| Formula | Case | Theory | Remark | Result |
|---|---|---|---|---|
| SiHCl3 adsorbed on Si(100)-(2×1), with one OH and one H on each dimer, and every OH on the same side of the row | coverage 0.85 per nm², intact | r2SCAN+rVV10 | at best metastable, as a reacted form is lower in r2SCAN+rVV10 | adsorption-induced deformation energy of the surface 0.02 eV; adsorbate distortion energy 0.02 eV; interaction term of the adsorption energy, with adsorbate and surface in their deformed geometries -0.47 eV; non-local dispersion part of the adsorption energy -0.26 eV; ΔZPVE upon adsorption 0.01 eV; highest adsorbate harmonic frequency 2311 cm-1 |
| Co(CO)3(NO) on Ir(111) with one fcc-hollow O per four surface Ir atoms in a (2×2) arrangement | non-dissociative adsorption, θ = 0.98 nm⁻² | r2SCAN+rVV10 | partly dissociated, with a bond stretched by over 18%; at best metastable, as a reacted form is lower in r2SCAN+rVV10 | adsorption-induced deformation energy of the surface 0.37 eV; adsorbate distortion energy 2.46 eV; interaction term of the adsorption energy, with adsorbate and surface in their deformed geometries -5.04 eV; non-local dispersion part of the adsorption energy -0.83 eV |